Within PBEsol, Ni incorporated on the Cu sublattice in CuFeCoGe<sub>2</sub> [P2/c, #13] (1/6 substitution) is found to have a density of states within about 0.4 eV of the Fermi level of 0.680 states/eV per atom. Within r2SCAN, Ti substituting for Sc (site 1 of 2) in YSc2In2N5 [R3m] (16.7% Ti) is found to have a lattice constant a of 3.289 Å, a lattice constant c of 39.87 Å, a mean distance from the doped site to its 6 nearest neighbours of 2.178 Å and a change in volume per atom of -0.941 %. Within PBEsol, the Pt<sub>3</sub>SSe<sub>3</sub>Te<sub>2</sub>(010) surface [Cm, #8] (3.9 Å thick film) is found to have an ionization energy of 4.81 eV. Within MACE-MPA-0 (machine-learned potential), a neutral vacant O site in BiSO [I4/mmm, #139] (supercell size: 30 atoms, reference: pure elements) is found to have a formation energy of 3.20 eV. TiCuAg<sub>3</sub>Al [Amm2, #38] was studied in PET-MAD-S 1.6 (machine-learned potential), where its formation energy equals 0.00 eV/atom. Within PBEsol, a neutral As vacancy in Ta3B2As [P63/mmc] (36-atom cell, from the pure elements) is found to have a formation energy of 3.01 eV. ZrPd<sub>3</sub>Hg<sub>4</sub> [I4/mmm, #139] was studied in HSE06 (remark: doubtful: it includes the strain energy of another functional's geometry), where its energy of mixing from ZrHg and PdHg in the P4/mmm structure equals 139.3 meV/atom. Within r2SCAN, P incorporated on the C sublattice in Hf<sub>2</sub>ZnC [P6<sub>3</sub>/mmc, #194] (1/8 substitution) (remark: doubtful) is found to have a substitution energy of 0.64 eV. Within LDA, the simple cubic Po(311) surface (8.0 Å thick film) (remark: doubtful: it includes the strain energy of another functional's geometry) is found to have a surface energy of 0.38 J/m2. Within r2SCAN, Pt<sub>3</sub>Te<sub>2</sub> [R32, #155] is found to have a lattice constant a of 6.762 Å, a lattice constant c of 8.054 Å, a density of 13.13 g/cm³, a mean distance to the nearest neighbour of 2.659 Å and a shortest distance between two atoms of 2.659 Å. Within MS1, Mg<sub>2</sub>Sc<sub>2</sub>Pd<sub>3</sub>Pt<sub>9</sub> [I4/mmm, #139] (remark: doubtful: it includes the strain energy of another functional's geometry) is found to have a formation energy of -0.83 eV/atom. Within r2SCAN, MgZn<sub>2</sub>Se<sub>3</sub> [I-4m2, #119] is found to have a volume of 23.9 Å³/atom. A neutral H interstitial in TiIrAl3 [Pm-3m] (30-atom cell, from the pure elements) was studied in PBEsol, where its formation energy equals 0.69 eV. the NbMo<sub>2</sub>Al<sub>8</sub>(100) surface [C2/m, #12] (13.6 Å thick film) was studied in r2SCAN, where its surface energy equals 2.20 J/m2. Within PBEsol, Cs<sub>6</sub>KNaS<sub>4</sub> [I-42m, #121] (remark: doubtful: the cell and its end members may not have kept one structure) is found to have an energy of mixing from Cs3KS2 and Cs3NaS2 in the P-4m2 structure of -1.54 meV/atom. Within PBEsol+DMFT, Cd incorporated on the Mn sublattice in MnAuSe<sub>4</sub> [P2/m, #10] (dopant: Cd, 12.5%) is found to have a largest lasting moment of a d shell in the paramagnet of 2.613 μB and a largest instantaneous moment of a d shell of 2.958 μB. Ru<sub>2</sub>CoAl<sub>3</sub> [P4/mmm, #123] was studied in HSE06, where its density of states within about 0.4 eV of the Fermi level equals 0.416 states/eV per atom. the RbAuSe(100) surface [Cmcm, #63] (13.5 Å thick film) was studied in LDA, where its electron affinity equals 3.09 eV. Within r2SCAN, In7GaAs7Sb [Cm] is found to have a lattice constant a of 12.20 Å, a lattice constant b of 8.638 Å and a lattice constant c of 8.654 Å. Within r2SCAN, the IrCu<sub>3</sub>Al<sub>6</sub>(11-20) surface [P3m1, #156] (6.2 Å thick film) is found to have a work function of 4.64 eV. SrPt<sub>2</sub>As<sub>2</sub> [P2<sub>1</sub>/c, #14] was studied in PBEsol, where its density of states within about 0.4 eV of the Fermi level equals 0.452 states/eV per atom. Within HSE06, Ba<sub>2</sub>Pb<sub>2</sub>HfZr<sub>3</sub>O<sub>12</sub> [P-4m2, #115] is found to have a theoretical band gap of 4.30 eV. Within EV93, Rh5Ge2Si [Pbam] is found to have a density of states within about 0.4 eV of the Fermi level of 0.512 states/eV per atom. Ge incorporated on the Ga sublattice (next to 4 Sb) in InGa<sub>3</sub>P<sub>2</sub>Sb<sub>2</sub> [P-4m2, #115] (1/12 substitution) was studied in r2SCAN, where its lattice constant a equals 4.195 Å, its lattice constant c equals 11.81 Å, its mean distance from the doped site to its 4 nearest neighbours equals 2.660 Å and its change in volume per atom equals 0.863 %. A neutral vacant Be site in Sr<sub>3</sub>BeN<sub>2</sub>O [P4/mmm, #123] (calculated in a cell of 28 atoms) was studied in PBEsol+SOC (remark: doubtful: the moment doesn't fit the electron count, so bands are partly filled on this k-mesh), where its net spin moment of the cell equals 1.556 μB, its largest spin moment on one atom equals 0.457 μB and its largest orbital moment on one atom, in size equals 0.002 μB. Within r2SCAN, Co4PdPt5Ni2 [P1] is found to have a volume of 13.3 Å³/atom. Within r2SCAN+SOC, Sn incorporated on the Si sublattice (site 3 of 3) in 5H-CaAlSi (1/20 substitution) (remark: doubtful: it includes the strain energy of another functional's geometry) is found to have a substitution energy of 0.23 eV. Within r2SCAN, Mo substituting for P in AgCu2PS4 [Pmn21] (1 in 4) is found to have a lattice constant a of 7.628 Å, a lattice constant b of 6.337 Å, a lattice constant c of 6.220 Å, a mean distance from the doped site to its 4 nearest neighbours of 2.254 Å and a change in volume per atom of 1.774 %. Within HSE06, the CaZnPH(11-20) surface [P6<sub>3</sub>mc, #186] (4.0 Å thick film) is found to have an electron affinity of 2.14 eV. Within optB88-vdW, Ga<sub>4</sub>AlBAs<sub>4</sub>Sb<sub>2</sub> [Cm, #8] (remark: doubtful: the gap is so narrow that the bands may be inverted) is found to have a hole mass (harmonic mean over directions) of 0.071 m_e. TaB<sub>2</sub> [I4<sub>1</sub>/amd, #141] was studied in BEEF-vdW, where its density of states within about 0.2 eV of the Fermi level equals 0.304 states/eV per atom. Mg incorporated on the Zn sublattice in Co<sub>3</sub>ZnC [R-3m, #166] (1/7 substitution) was studied in MACE-MPA-0 (machine-learned potential), where its substitution energy equals -0.33 eV.